ordered In0.75Ga0.25P0.25As0.75 in Amm2
functional: LDA
remark: without LO-TO splitting
ω_max(Γ): 305 1/cm

ordered Ga0.75Al0.25N in R-3m
functional: PBEsol
cell volume per atom: 9.1 A^3/atom

LiZn2InSe4 in I-42m
functional: vdW-DF2
cell volume per atom: 26.9 A^3/atom

ordered Ba0.5Sr0.5F2 in P4/mmm, superlattice with 1/1 periodicity
functional: r2SCAN
direction-averaged lattice contribution to the thermal conductivity at room temperature: 5.789 W/mK
basal-plane (⊥ c) lattice thermal conductivity at room temperature: 6.123 W/mK
c-axis κ_lat at room temperature: 5.121 W/mK
average lattice thermal conductivity of the isotopically pure crystal at room temperature: 5.800 W/mK

PbLaAuSeTe2 in Cmcm, in the unit cell of PbLaAgSeTe2
functional: r2SCAN
remark: without LO-TO splitting
ω_max(Γ): 147 1/cm

ordered Cd0.5Zn0.5Se0.5Te0.5 in P3m1, biaxially strained by -3% in the (0001) plane
functional: B3LYP
computed smallest direct gap: 1.139 eV
energy relative to the unstrained structure: 15.07 meV per atom
half-trace of the in-plane stress tensor (compression negative): -2.703 GPa

Ag2Au2Al in C2/m
functional: EAM (force field)
bulk modulus B: 127 GPa

ordered Ba2ZnAs1.5P0.5 in Cm
functional: PET-MAD-S 1.6+D3(BJ) (machine-learned potential)
modulus of rigidity (Hill average): 20.20 GPa
Hill Young's modulus EH: 52.77 GPa
highest Gamma-point phonon wavenumber of the calculated cell: 261.2 1/cm
mixing enthalpy with respect to Ibam Ba2ZnAs2 and Ibam Ba2ZnP2: 1.129 meV per atom
isotropic Poisson ratio (VRH): 0.306
polycrystalline P-wave velocity: 3.694 km/s

CsCd2GaSe4 in I-42m
functional: PBEsol
modulus of rigidity (Hill average): 6.09 GPa
Hill Young's modulus EH: 17.28 GPa
highest Gamma-point phonon wavenumber of the calculated cell: 247.0 1/cm
isotropic Poisson ratio (VRH): 0.418
polycrystalline P-wave velocity: 2.836 km/s
polycrystalline shear wave velocity: 1.066 km/s

SnCSi6 in Pmm2
functional: GFN1-xTB (tight binding)
polycrystalline P-wave velocity: 6.839 km/s
polycrystalline shear wave velocity: 3.623 km/s
ΘD (elastic): 448.2 K

Hf2Zr3Zn in P4/mmm
functional: r2SCAN
cell volume per atom: 21.5 A^3/atom

ordered Hf0.25Ti0.75O2 in C222
functional: PET-MAD-S 1.6 (machine-learned potential)
cell volume per atom: 12.0 A^3/atom